First-principles data

binary-encounter-Bethe (BEB) theory on Hartree-Fock orbitals with an ωB97M-V threshold predicts that gaseous ScCl2Br (name: bromodichloroscandium) (remark: not checked against measurements; Hartree-Fock's electronic state may differ from DFT's) has a total EI cross section (100 eV) of 12.4 Å², a total EI cross section (200 eV) of 9.56 Å², a total EI cross section (500 eV) of 5.49 Å² and a total EI cross section (1000 eV) of 3.30 Å².
transition-state theory on ωB97M-V//r2SCAN+rVV10 predicts that H2 adsorbed on amorphous Al2O3 (7.2 OH per nm²) with Mo(NtBu)2(NMe2)2 chemisorbed at a surface O-H site as O-Mo(NtBu)2(NMe2)* after loss of one dimethylamine molecule (2.22 nm² cell, gas at 10 Pa) (remark: not checked against measurements; one patch of a glass that a learned potential made; the precursor's own reaction is doubtful; the slab has a lower form) has a log10 θ_mol,eq (fractional, non-reactive) at 250 °C of -7.8.
PBEsol ΔSCF on r2SCAN geometries gives a Hf atom (bonded to 6 O at 1.98 to 2.17 Å; 3.4 Å into the monoclinic HfO2(001) from the electrode's outer plane) in a stack of TaC(001)/monoclinic HfO2(001)/TaC(001) (remark: atoms' shifts narrowly missed their lab check; one small model of the interface; a final state screened by an electron from the metal, up to 1 eV under the poorly screened one; the oxide's binding energies are probably too high) a Fermi-referenced Hf 4f binding energy of the solid minus the vacuum-referenced value for HfF4 gas of -8.42 eV.
CCSD(T)//ωB97X-D3(BJ) predicts that the gas-phase ion-pair formation e⁻ + PH2Ph → PH2⁻ + Ph⁺ + e⁻ (remark: not checked against measurements) has a 0 K thermochemical threshold energy of 10.52 eV.
scalar-relativistic r2SCAN predicts that an isolated pair of neutral Al and Co atoms (lowest electronic state found) has a relative energy E_rel of the second-lowest vs. the lowest electronic configuration found at 0.5 Å of 0.19 eV, a relative energy E_rel of the second-lowest vs. the lowest electronic configuration found at 0.6 Å of 0.28 eV, a relative energy E_rel of the second-lowest vs. the lowest electronic configuration found at 0.7 Å of 0.16 eV, a relative energy E_rel of the second-lowest vs. the lowest electronic configuration found at 0.8 Å of 0.55 eV, a relative energy E_rel of the second-lowest vs. the lowest electronic configuration found at 0.9 Å of 0.67 eV and a relative energy E_rel of the second-lowest vs. the lowest electronic configuration found at 1 Å of 0.21 eV.
HISS predicts that N-site Ge in AlN (net spin 1 μB at charge 0 and 0 μB at charge -1) (remark: such values missed their lab check) has an emission FWHM at 0 K for electron capture in charge state 0 of 0.51 eV and a free-to-bound emission linewidth at 0 K (hole capture in charge state -1) of 0.51 eV.
CCSD(T)//ωB97X-D3(BJ) gives gaseous CoBr (name: cobalt monobromide) (remark: not checked against measurements; a ground state's spin is unsure) an adiabatic EA of 1.51 eV and an anion vertical detachment energy of 1.68 eV.
PBEsol on r2SCAN+rVV10 geometries predicts that a shorted capacitor of wurtzite Al0.67Sc0.33N (0001) between Zr-ended ZrB2(0001) electrodes (8 cation planes thick, ordered alloy with zigzag chains of the rarer cation, AlB2-type ZrB2 strained to fit the film, abrupt single-domain model) (remark: the same calculation in r2SCAN+rVV10 missed its lab check; carriers spilled into the film in r2SCAN+rVV10, so barriers and fields reflect a pinned band edge, not the interface; includes any change in the interface's bonding) has a change in electron Schottky barrier height on polarization reversal (P away from minus toward the electrode) of -1.33 eV.
r2SCAN ΔSCF on r2SCAN+rVV10 geometries gives an N atom (in a molecule with no bond to the surface; bonded to 3 C; accepting an H bond from O) of intact adsorbed NMe3 on hydroxylated α-cristobalite SiO2(101) (single silanols, 4.9 OH/nm²) (coverage 0.61 per nm²) (remark: not checked against measurements) a core-level N 1s binding-energy shift (relative to N bonded to 3 C in gaseous NMe3) of 0.86 eV, an initial-state part of the N 1s shift (relative to N bonded to 3 C in gaseous NMe3) of 1.71 eV and a final-state (screening) part of the N 1s shift (relative to N bonded to 3 C in gaseous NMe3) of -0.85 eV.
scalar-relativistic r2SCAN gives an isolated system of one neutral phosphorus atom and one neutral niobium atom (lowest electronic state found, head-on collision, by centre-of-mass energy) (remark: not checked against measurements) a r_min(E = 1000 eV) of 0.527 Å and a r_min(E = 3000 eV) of 0.3549 Å.
HSE06 predicts that an O vacancy next to H at an interstitial site in ZnO (net spin 0 μB at charge +3 and 1 μB at charge +2, in a metastable form at charge +3) (remark: one charge is never the lowest (negative U); the pair isn't bound at some charges; from an extrapolated curve; such values missed their lab check) has a ΔE_rel at q = +2, initial geometry q = +3 of 1.15 eV.
RPBE//r2SCAN+rVV10 gives the etch step *HfF + HF(g) → *HfF-F + H (on 1 O) (HF splitting its H-F bond; once the site has reacted with 1 HF) on clean a-HfO2 (1.19 nm² cell) (remark: not checked against measurements; one patch of a glass that a learned potential made) an Ea from the adsorbed state of 0.60 eV, a transition-state energy relative to the separated reactants of 0.44 eV and a backward reaction barrier of 0.16 eV.